- Ca$_{2}$FeCoO$_{6}$ [Fm$\bar{3}$m]: DFT (LDA) magnetic moment 0.52 μB/atom
- HfVO$_{4}$ [Cmmm], -1.5% axial strain along [001] at fixed cross-section: DFT-PBE magnetic moment 0.17 μB/atom
- Ba$_{2}$MnCrO$_{6}$ [P4/mmm]: DFT-PBE (remark: not the ground state) magnetic moment 0.50 μB/atom
- CsTl2FeF6 [Fm-3m]: DFT-r2SCAN magnetic moment 0.50 μB/atom